Calculated properties

Formula  Symmetry  Method  r2SCAN molecular adsorption energy of H2 [eV]
orthorhombic Tb2Co2In(010) slab  Cmmm  DFT-r2SCAN  -0.09